Calculated properties

[r²SCAN+rVV10] Hg2SeS (P3m1), (11-20) surface: γ_surf = 0.25 J m⁻²
[r2SCAN meta-GGA] Al4 C1 N3 Ti8(01-11) slab (P-3m1, no. 164): γ_surf = 2.04 J m⁻²
[r²SCAN+rVV10] Ir3 S8(11-20) slab (R-3, no. 148): γ_surf = 1.21 J m⁻²
[r2SCAN meta-GGA] ScReAl (Imma), (031) surface: γ_surf = 2.03 J m⁻²
[r²SCAN+rVV10] Br5 Cs3 Pd1(211) slab (P4/mbm, no. 127): γ_surf = 0.27 J m⁻²
[rev-vdW-DF2] rhombohedral antimony(01-12) slab (R-3m, no. 166): γ_surf = 0.41 J m⁻²
[r2SCAN meta-GGA] Cu2HgSnS4 (I-42m), (001) surface: γ_surf = 0.33 J m⁻²
[r²SCAN+rVV10] In23 Se28(001) slab (Cm, no. 8): γ_surf = 0.33 J m⁻²
[r2SCAN meta-GGA] FeGe (iron germanide) (C2/m, no. 12), (310) face: γ_surf = 1.39 J m⁻²
[r2SCAN meta-GGA] MgO (Pm-3m), (100) surface (remark: perhaps lowered by a distortion): γ_surf = 4.12 J m⁻² [experiment: MgO (NaCl structure, Fm-3m): surface energy 1.2 J/m² ((100) face, cleavage)]
[r2SCAN meta-GGA] As3 P1 Sn2 Zn2(110) slab (C2, no. 5) (remark: may be polar): γ_surf = 0.82 J m⁻²
[r2SCAN meta-GGA] Cu2 Pt3 Sr1(10-10) slab (P6/mmm, no. 191): γ_surf = 1.56 J m⁻²
[r2SCAN meta-GGA] Zr3TiO8 (I-42m), (105) surface: γ_surf = 1.44 J m⁻²
[r2SCAN meta-GGA] Cr1 N3 Sr3(0001) slab (P6₃/m, no. 176), spin-restricted: γ_surf = 0.73 J m⁻²
[r2SCAN meta-GGA] D019 Fe₃Ge(11-20) slab (P6₃/mmc, no. 194): γ_surf = 1.81 J m⁻²
[r2SCAN meta-GGA] N1 O3 Zr8(11-1) slab (C2/m, no. 12): γ_surf = 1.63 J m⁻²
[r2SCAN meta-GGA] Au2 Ga2 In1(10-11) slab (P6₃/mmc, no. 194): γ_surf = 0.86 J m⁻²
[r²SCAN+rVV10] Ca35TaN12Te18 (P1), (100) surface (remark: may be polar): γ_surf = 0.87 J m⁻²
[DFT-LDA] Ge1 Hg1 Na1(010) slab (P2₁/c, no. 14): γ_surf = 0.58 J m⁻²
[r²SCAN+rVV10] Ag1 N2 P1(101) slab (I-42d, no. 122) (remark: may be polar): γ_surf = 1.83 J m⁻²
[r2SCAN meta-GGA] Au3 Pd2 Y3(112) slab (P4/mmm, no. 123): γ_surf = 1.18 J m⁻²
[r²SCAN+rVV10] La4Pb2Bi (I-42d), (321) surface: γ_surf = 1.00 J m⁻²
[r²SCAN+rVV10] Pb5 Te7(310) slab (C2/m, no. 12) (remark: perhaps lowered by a distortion): γ_surf = 0.23 J m⁻²
[r2SCAN meta-GGA] Al5 As3 Se3(110) slab (Cm, no. 8): γ_surf = 0.72 J m⁻²